| formula | symmetry | case | functional | remark | result |
|---|---|---|---|---|---|
| Co4 Ge4 Sc1 Sn2 | I-42m | - | PET-OMat-S (machine-learned potential) | without LO-TO splitting | maximum zone-center phonon frequency (no LO-TO splitting) 313 1/cm |
| P1 Sr2 (11-20) surface | R-3m | film thickness 8.8 Å | MACE-MPA-0 (machine-learned potential) | - | surface energy 0.57 J/m2 |
| Pd5 Ti2 (001) surface | C2/c | film thickness 7.1 Å | HSE06 | - | work function 4.02 eV |
| Pb7 S5 Se2 (110) surface | P-1 | film thickness 8.2 Å | SG4 | - | valence band maximum below the vacuum level 4.59 eV |
| In1 La4 Mg1 Pt4 | P4/m | - | r²SCAN | doubtful | mixing enthalpy with respect to P4/mbm La2Pt2In and P4/mbm La2Pt2Mg -2.431 meV/atom |
| As1 Ta1 Te1 | Immm | - | PET-OMAD-S (machine-learned potential) | - | E_form -0.39 eV/atom |
| Au1 Ga1 Ni2 (100) surface | Pmma | film thickness 8.9 Å | PBEsol | - | surface energy 1.80 J/m2 |
| TaPt2S3Se3 | Cm | - | HSE06+D3(BJ) | - | DOS within ~0.2 eV of EF 0.374 states/eV per atom |
| Ti2TaMo6 | C2/m | (001) surface, 8.2 Å film | rev-vdW-DF2 | - | work function 3.57 eV |
| Fe1 Pt4 (100) surface | I4/m | film thickness 12.2 Å | LDA | - | DOS within ~0.2 eV of EF 1.327 states/eV per atom; spin polarization near the Fermi level -4.09 %; largest atomic spin magnetic moment 3.138 μ_B |
| Al1 Ga1 Sb2 (110) surface | I-42d | film thickness 13.0 Å | HISS+SOC | - | calculated band gap Eg 1.23 eV |
| Cu1 Mo1 Ti2 (110) surface | P4/mmm | film thickness 4.5 Å | PET-MAD-S 1.6 (machine-learned potential) | - | surface energy 2.30 J/m2 |
| C1 Ge1 Pb1 (11-20) surface | P-3m1 | film thickness 3.9 Å | LDA | doubtful: it includes the strain energy of another functional's geometry | surface energy 0.92 J/m2 |
| Au5Al | - | (10-10) film, about 13 Å thick ({11-20} on the underlying hexagonal axes) | HISS | doubtful | work function 4.93 eV |
| C4 Nb3 Ta3 W2 | P3m1 | P atom occupying a C lattice site (next to 3 Nb and 3 W), 1 of 16 replaced | BEEF-vdW | - | DOS within ~0.4 eV of EF 0.399 states/eV per atom |
| Ir2 Pd1 Y4 | R-3m | - | r²SCAN+SOC | - | DOS within ~0.4 eV of EF 0.487 states/eV per atom |
| Rb2IrO2F4 | C2/m | (110) surface, 15.5 Å film | SevenNet-0 (machine-learned potential) | - | surface energy 0.23 J/m2 |
| Mo8 Ta1 Ti3 | Immm | - | PET-OMat-S (machine-learned potential) | - | softest optical mode frequency at q = 0 (negative if unstable) 123.4 1/cm |
| FeVP2O8F2 | P-1 | - | HSE06 | - | calculated largest gap near EF 2.438 eV; calculated occupied-unoccupied gap 2.438 eV; largest atomic spin magnetic moment 4.317 μ_B |
| AlB2-type TaB2 | P6/mmm | Cd atom occupying a Ta lattice site, 1 of 24 replaced | HSE06 | - | DOS within ~0.4 eV of EF 0.260 states/eV per atom |
| Hf5 Si3 | P6_3/mcm | Ga atom occupying a Si lattice site, 1 of 12 replaced | HSEsol | - | DOS within ~0.4 eV of EF 0.342 states/eV per atom |
| F6 Ir1 Li1 | R-3 | neutral Li antisite on the Ir site, simulation box of 32 atoms | r²SCAN | - | average outward movement of the atoms coordinating the defect site -0.022 Å; maximum atomic displacement in the host lattice 0.630 Å |
| AgInSe2 | R3m | (11-20) surface, 8.6 Å film | r²SCAN | - | valence band maximum below the vacuum level 5.69 eV |
| Ag3 Ge1 Si2 Y3 | P-62m | - | PBEsol | - | volume 19.5 Å³ per atom |
| Y2ZnSn | P21/m | - | PET-OMat-S (machine-learned potential) | - | volume 26.0 Å³ per atom |
| F12 Ni1 V2 | P-1 | sheet, 1-layer | HSE06 | - | valence band maximum below the vacuum level 9.97 eV |
| In3GaAl4P8 | P3m1 | neutral Ga-on-In antisite (site 1 of 3), 48-atom cell | DSH | - | calculated largest gap near EF 1.951 eV; calculated occupied-unoccupied gap 1.951 eV |
| Bi3Te4 | - | sheet | MS1 | doubtful | DOS within ~0.4 eV of EF 0.411 states/eV per atom |
| Mg2 Pd2 Sc1 (0001) surface | P-3m1 | film thickness 11.0 Å | HSE06 | doubtful | work function 3.40 eV |
| Fe6 Ga1 Si1 | P4/mmm | Os atom occupying a Fe lattice site (site 2 of 3), 16.7% Os doping | HSE06 | - | DOS within ~0.4 eV of EF 0.419 states/eV per atom; spin polarization near the Fermi level -49.91 %; total spin moment ms of the cell 14.32 μ_B; largest atomic spin magnetic moment 2.845 μ_B |
| Au1 Ca1 Zn3 (100) surface | I4mm | film thickness 8.1 Å | HSE03 | - | work function 3.53 eV |
| WIr3Co2 | C2/m | (110) surface, 5.1 Å film | r²SCAN | - | surface energy 2.91 J/m2 |